Computed values

Formula  Case  Theory  Remark  Result
polar Pca2₁ HfO₂ containing Lu on 18.8% of cation sites together with compensating O-site vacancies on 4.69% of O sites  zero stress, single Hf₂₆Lu₆O₆₁ SQS, single domain, axis 1 ∥ long axis, axis 3 ∥ P (fluorite reference)  r2SCAN  not checked against measurements; the polar phase is strongly distorted; a more distorted form of the stress-free polar phase is lower  elastic constant C11 331 GPa; elastic constant C22 409 GPa; elastic constant C33 400 GPa; elastic constant C23 133 GPa; elastic constant C13 101 GPa; elastic constant C12 131 GPa
wurtzite AlN co-doped with Zn (25% of cation sites) and Ta (12.5% of cation sites)  0 GPa, Al₃₀Zn₁₂Ta₆N₄₈ quasirandom supercell, single configuration, one polar domain  LDA  not checked against measurements  elastic constant C11 314 GPa; elastic constant C12 140 GPa; elastic constant C13 119 GPa; elastic constant C33 273 GPa; elastic constant C44 85 GPa
wz-GaN with a cation-site Lu concentration of 16.7%  (0001) film, +1% biaxial strain, one Ga₄₀Lu₈N₄₈ SQS, single-domain  PBEsol  not checked against measurements  elastic constant C11 275 GPa; elastic constant C12 118 GPa; elastic constant C13 106 GPa; elastic constant C33 262 GPa; elastic constant C44 79 GPa
wurtzite GaN co-doped with Ca (12.5% of cation sites) and Si (12.5% of cation sites)  0 GPa, Ga₃₆Ca₆Si₆N₄₈ quasirandom supercell, single configuration, one polar domain  PBEsol  not checked against measurements  elastic constant C11 281 GPa; elastic constant C12 121 GPa; elastic constant C13 99 GPa; elastic constant C33 302 GPa; elastic constant C44 76 GPa
wurtzite ZnO with Li on 4.17% of the cation sites and Y on 4.17% of the cation sites  stress-free, one quasi-random Zn44Li2Y2O48 cell, single domain  r2SCAN+rVV10  not checked against measurements  elastic constant C11 195 GPa; elastic constant C12 125 GPa; elastic constant C13 112 GPa; elastic constant C33 187 GPa; elastic constant C44 35 GPa
wurtzite GaN with Zn on 8.33% of the cation sites and Hf on 8.33% of the cation sites  (0001) film at 0% biaxial strain, one quasi-random Ga40Zn4Hf4N48 cell, single domain  PBEsol  not checked against measurements  elastic constant C11 312 GPa; elastic constant C12 131 GPa; elastic constant C13 104 GPa; elastic constant C33 318 GPa; elastic constant C44 80 GPa
polar Pca2₁ ZrO₂ containing Sr on 3.12% of cation sites together with compensating O-site vacancies on 1.56% of O sites  (111) film, +1% biaxial strain, Zr₃₁SrO₆₃ SQS cell, single domain, axis 1 = long axis, axis 3 ∥ P (fluorite reference)  PBEsol  not checked against measurements  elastic constant C11 319 GPa; elastic constant C22 347 GPa; elastic constant C33 347 GPa; elastic constant C23 115 GPa; elastic constant C13 99 GPa; elastic constant C12 125 GPa
polar Pca2₁ orthorhombic HfO₂  (101) film, +1% biaxial strain, single domain, axis 1 = long axis, axis 3 ∥ P (fluorite reference)  LDA  not checked against measurements  elastic constant C11 410 GPa; elastic constant C22 420 GPa; elastic constant C33 401 GPa; elastic constant C23 136 GPa; elastic constant C13 126 GPa; elastic constant C12 157 GPa
Pca2₁ Hf₀.₅Zr₀.₅O₂ with 6.25% Ge on the cation sites  (111) film, +2% biaxial strain, Hf₁₅Zr₁₅Ge₂O₆₄ SQS cell, single domain, axis 1 = long axis, axis 3 ∥ P (fluorite reference)  PBEsol  not checked against measurements  elastic constant C11 222 GPa; elastic constant C22 346 GPa; elastic constant C33 350 GPa; elastic constant C23 114 GPa; elastic constant C13 55 GPa; elastic constant C12 82 GPa
wz-Al₀.₇₅Sc₀.₂₅N with a cation-site La concentration of 4.17%  0 GPa, Al₃₄Sc₁₂La₂N₄₈ quasirandom supercell, single configuration, one polar domain  r2SCAN  not checked against measurements  elastic constant C11 302 GPa; elastic constant C12 140 GPa; elastic constant C13 121 GPa; elastic constant C33 253 GPa; elastic constant C44 93 GPa
Si-doped wurtzite GaN with Si on 12.5% of cation sites and charge-compensating vacancies on 4.17% of cation sites  0 GPa, Ga₄₀Si₆N₄₈ quasirandom supercell, single configuration, one polar domain  r2SCAN  not checked against measurements  elastic constant C11 349 GPa; elastic constant C12 124 GPa; elastic constant C13 89 GPa; elastic constant C33 379 GPa; elastic constant C44 96 GPa
phosphorus-substituted Al₀.₆₇Sc₀.₃₃N in the wurtzite structure at an anion-site concentration of 4.17%  0 GPa, Al₃₂Sc₁₆P₂N₄₆ quasirandom supercell, single configuration, one polar domain  LDA  not checked against measurements  elastic constant C11 298 GPa; elastic constant C12 154 GPa; elastic constant C13 126 GPa; elastic constant C33 217 GPa; elastic constant C44 92 GPa
wurtzite Al0.67Sc0.33N with B on 16.7% of the cation sites  (0001) film at +2% biaxial strain, one quasi-random Al24Sc16B8N48 cell, single domain  LDA  not checked against measurements  elastic constant C11 252 GPa; elastic constant C12 134 GPa; elastic constant C13 123 GPa; elastic constant C33 160 GPa; elastic constant C44 106 GPa
Zn-doped wurtzite GaN with 12.5% cation substitution and compensating N vacancies on 4.17% of N sites  0 GPa, Ga₄₂Zn₆N₄₆ quasirandom supercell, single configuration, one polar domain  HSE06  not checked against measurements  elastic constant C11 316 GPa; elastic constant C12 120 GPa; elastic constant C13 91 GPa; elastic constant C33 345 GPa; elastic constant C44 84 GPa
wurtzite GaN co-doped with Mg (25% of cation sites) and Sn (25% of cation sites)  0 GPa, Ga₂₄Mg₁₂Sn₁₂N₄₈ quasirandom supercell, single configuration, one polar domain  HSE06  not checked against measurements  elastic constant C11 282 GPa; elastic constant C12 113 GPa; elastic constant C13 90 GPa; elastic constant C33 287 GPa; elastic constant C44 78 GPa
Zr-doped wurtzite Al₀.₇₅Sc₀.₂₅N with Zr on 6.25% of cation sites and charge-compensating vacancies on 2.08% of cation sites  (0001) film, -1% biaxial strain, one Al₃₂Sc₁₂Zr₃N₄₈ SQS, single-domain  PBEsol  not checked against measurements  elastic constant C11 293 GPa; elastic constant C12 157 GPa; elastic constant C13 127 GPa; elastic constant C33 208 GPa; elastic constant C44 93 GPa
polar Pca2₁ HfO₂ containing Be on 6.25% of cation sites together with compensating O-site vacancies on 3.12% of O sites  zero stress, single Hf₃₀Be₂O₆₂ SQS, single domain, axis 1 ∥ long axis, axis 3 ∥ P (fluorite reference)  PBEsol  not checked against measurements  elastic constant C11 330 GPa; elastic constant C22 363 GPa; elastic constant C33 369 GPa; elastic constant C23 125 GPa; elastic constant C13 109 GPa; elastic constant C12 130 GPa
wurtzite AlN co-doped with Zn (16.7% of cation sites) and Hf (16.7% of cation sites)  (0001) film, -1% biaxial strain, one Al₃₂Zn₈Hf₈N₄₈ SQS, single-domain  r2SCAN+rVV10  not checked against measurements  elastic constant C11 331 GPa; elastic constant C12 153 GPa; elastic constant C13 126 GPa; elastic constant C33 290 GPa; elastic constant C44 90 GPa
polar Pca2₁ ZrO₂ containing Cr on 18.8% of cation sites together with compensating O-site vacancies on 4.69% of O sites  zero stress, single Zr₂₆Cr₆O₆₁ SQS, single domain, axis 1 ∥ long axis, axis 3 ∥ P (fluorite reference)  HSE06  not checked against measurements; the polar phase is strongly distorted  elastic constant C11 234 GPa; elastic constant C22 357 GPa; elastic constant C33 329 GPa; elastic constant C23 110 GPa; elastic constant C13 59 GPa; elastic constant C12 100 GPa
wz-Al₀.₆₇Sc₀.₃₃N with a cation-site Y concentration of 8.33%  (0001) film, 0% biaxial strain, one Al₂₈Sc₁₆Y₄N₄₈ SQS, single-domain  LDA  not checked against measurements  elastic constant C11 277 GPa; elastic constant C12 158 GPa; elastic constant C13 140 GPa; elastic constant C33 176 GPa; elastic constant C44 96 GPa
wurtzite AlN with Zn on 4.17% of the cation sites and O on 4.17% of the anion sites  0 GPa, Al₄₆Zn₂N₄₆O₂ quasirandom supercell, single configuration, one polar domain  LDA  not checked against measurements  elastic constant C11 383 GPa; elastic constant C12 141 GPa; elastic constant C13 112 GPa; elastic constant C33 365 GPa; elastic constant C44 111 GPa
polar Pca2₁ Hf₀.₅Zr₀.₅O₂ containing Zn on 3.12% of cation sites together with compensating O-site vacancies on 1.56% of O sites  (111) film, -2% biaxial strain, Zr₁₆Hf₁₅ZnO₆₃ SQS cell, single domain, axis 1 = long axis, axis 3 ∥ P (fluorite reference)  LDA  not checked against measurements  elastic constant C11 428 GPa; elastic constant C22 401 GPa; elastic constant C33 379 GPa; elastic constant C23 140 GPa; elastic constant C13 147 GPa; elastic constant C12 183 GPa
polar Pca2₁ ZrO₂ containing Gd on 6.25% of cation sites together with compensating O-site vacancies on 1.56% of O sites  (001) film, -1% biaxial strain, Zr₃₀Gd₂O₆₃ SQS cell, single domain, axis 1 = long axis, axis 3 ∥ P (fluorite reference)  LDA  not checked against measurements  elastic constant C11 277 GPa; elastic constant C22 401 GPa; elastic constant C33 409 GPa; elastic constant C23 160 GPa; elastic constant C13 112 GPa; elastic constant C12 200 GPa
wurtzite GaN with B on 8.33% of the cation sites  (0001) film at +1% biaxial strain, one quasi-random Ga44B4N48 cell, single domain  r2SCAN+rVV10  not checked against measurements  elastic constant C11 365 GPa; elastic constant C12 124 GPa; elastic constant C13 99 GPa; elastic constant C33 399 GPa; elastic constant C44 105 GPa